First-principles data

According to DFT (PBE), a neutral Al-site vacancy (V_Al) (site 2 of 2) in Al6TiTa (space group P-6m2, #187) (24-atom cell, from the pure elements) (remark: doubtful: it includes the strain energy of another functional's geometry) has an E_f of 1.01 eV.

According to MACE-MPA-0 (machine-learned potential), the neutral H interstitial (H_i) in GaReBe4 (space group F-43m, #216) (24-atom cell, from the pure elements) has an E_f of 0.31 eV.

At the DFT (PBEsol) level, a neutral O-site vacancy (V_O) (site 1 of 7) in orthorhombic lanthanum dititanate (space group Cmc21, #36) (44-atom cell, from the pure elements) shows an E_f of 5.39 eV.

At the DFT (PBE) level, a neutral N vacancy (site 1 of 4) in WMoN2 (space group P3m1) (32-atom cell, from the pure elements) shows an E_f of 1.26 eV.

At the MS2 level, a neutral Se-site vacancy (V_Se) (next to 3 Ga) in GaYSe3 (space group P3m1, #156) (35-atom cell, from the pure elements) (remark: doubtful: it includes the strain energy of another functional's geometry) shows an E_f of 3.02 eV.

According to PBE+D3(BJ), a neutral W-on-Mo antisite defect (W_Mo) (site 2 of 2) in Mo2W2SSe7 (space group P3m1, #156) (36-atom cell, from the pure elements) has an E_f of 0.36 eV.

At the BLYP level, a neutral Ta-site vacancy (V_Ta) (3-fold site) in Nb2Ta2C3 (space group R3m, #160) (28-atom cell, from the pure elements) (remark: doubtful: it includes the strain energy of another functional's geometry) shows an E_f of 3.25 eV.

At the revTPSS level, a neutral C vacancy in 2H-SiC (space group P63mc) (48-atom cell, Si-rich) (remark: doubtful: it includes the strain energy of another functional's geometry) shows an E_f of 4.34 eV.

At the PET-OMat-S (machine-learned potential) level, a neutral As-site vacancy (V_As) in In3PAsSb (space group P3m1, #156) (24-atom cell, from the pure elements) shows an E_f of 1.90 eV.

According to DFT (PBEsol), a neutral Ge-site vacancy (V_Ge) in scheelite-type zirconium orthogermanate (24-atom cell, from the pure elements) (remark: doubtful) has an E_f of 11.27 eV.

At the r2SCAN meta-GGA level, a neutral O-site vacancy (V_O) (site 2 of 2) in AlGaO3 (space group R32, #155) (40-atom cell, from the pure elements) shows an E_f of 5.42 eV.

According to DFT-LDA, a neutral O-site vacancy (V_O) (next to 1 Ge and 2 Sn) in SnGeO4 (space group Cmmm, #65) (24-atom cell, from the pure elements) (remark: doubtful: it includes the strain energy of another functional's geometry) has an E_f of 3.97 eV.

At the DFT (PBE) level, a neutral O vacancy (next to 4 In) in CuIn5O8 (space group F-43m) (28-atom cell, from the pure elements) shows an E_f of 3.60 eV.

At the DFT (PBE) level, a neutral Sr vacancy in BaSrF4 (space group Pmn21) (24-atom cell, from the pure elements) shows an E_f of 12.64 eV.

According to DFT (PBE), a neutral Ga-site vacancy (V_Ga) (4-fold site) in Al2Ga2ZnPt (space group R3m, #160) (24-atom cell, from the pure elements) (remark: doubtful: it includes the strain energy of another functional's geometry) has an E_f of 0.84 eV.

At the DFT (PBE) level, a neutral O-site vacancy (V_O) (next to 1 Nb and 1 Sn) in SnNbBa2O6 (space group P4/mmm, #123) (30-atom cell, from the pure elements) shows an E_f of 4.40 eV.

According to SCAN, a neutral Ga-site vacancy (V_Ga) (next to 1 As and 3 P) in CuPt-ordered Ga2PAs (28-atom cell, from the pure elements) (remark: doubtful: it includes the strain energy of another functional's geometry) has an E_f of 4.51 eV.

According to DFT (PBEsol), a neutral Te-on-S antisite defect (Te_S) in GaCuSTe (space group R3m, #160) (28-atom cell, from the pure elements) has an E_f of 0.66 eV.

At the r2SCAN meta-GGA level, a neutral P vacancy (site 3 of 3) in Al2PAs (space group Cm) (36-atom cell, from the pure elements) (remark: doubtful) shows an E_f of 4.66 eV.

At the SevenNet-l3i5 (machine-learned potential) level, a neutral Zr-site vacancy (V_Zr) in CrB-type zirconium monosilicide (24-atom cell, Zr-rich) shows an E_f of 3.74 eV.

At the PET-MAD-S 1.6 (machine-learned potential) level, a neutral Mo-site vacancy (V_Mo) in MoP (molybdenum monophosphide) (space group P3m1, #156) (36-atom cell, P-rich) shows an E_f of 0.36 eV.

At the PET-MAD-S 1.6 (machine-learned potential) level, a neutral N vacancy in delta-WN (space group P-6m2) (36-atom cell, N-rich) shows an E_f of 0.58 eV.

At the r2SCAN meta-GGA level, a neutral As-site vacancy (V_As) (site 5 of 6) in AlGa7As8 (space group Pm, #6) (32-atom cell, from the pure elements) shows an E_f of 3.72 eV.

At the DFT (PBEsol) level, a neutral Si-site vacancy (V_Si) (site 2 of 6) in NbTaTi2Si8 (space group Cm, #8) (24-atom cell, from the pure elements) shows an E_f of 0.01 eV.

At the DFT-LDA level, a neutral Ti-site vacancy (V_Ti) (next to 6 S) in TiSSe (space group P-3m1, #164) (24-atom cell, from the pure elements) (remark: doubtful: it includes the strain energy of another functional's geometry) shows an E_f of 7.42 eV.

At the PET-MAD-S 1.6 (machine-learned potential) level, a neutral C self-interstitial (C_i) in VTiC2 (space group R-3m, #166) (28-atom cell, from the pure elements) shows an E_f of 2.70 eV.

According to PBE+D3(BJ), a neutral S self-interstitial (S_i) in MoZrS3Te (space group P3m1, #156) (24-atom cell, from the pure elements) has an E_f of 0.57 eV.

At the r2SCAN meta-GGA level, a neutral C-site vacancy (V_C) in PbHgTi4C2 (space group P-6m2, #187) (32-atom cell, from the pure elements) shows an E_f of 3.43 eV.

According to PBE+D3(BJ), a neutral S-site vacancy (V_S) (site 4 of 4) in W3TaS8 (space group Pmm2, #25) (24-atom cell, from the pure elements) has an E_f of 3.18 eV.

At the DFT (PBEsol) level, a neutral N-site vacancy (V_N) (next to 3 Ga and 1 In) in GaInN2 (space group R3m, #160) (28-atom cell, from the pure elements) shows an E_f of 2.52 eV.

According to DFT-LDA, a neutral N-site vacancy (V_N) (next to 3 Al and 3 In) in AlInScN3 (space group P3m1, #156) (24-atom cell, from the pure elements) (remark: doubtful: it includes the strain energy of another functional's geometry) has an E_f of 3.36 eV.

According to MACE-MPA-0 (machine-learned potential), a neutral Re vacancy in Ti2ReB2 (space group P4/mbm) (30-atom cell, from the pure elements) has an E_f of 3.22 eV.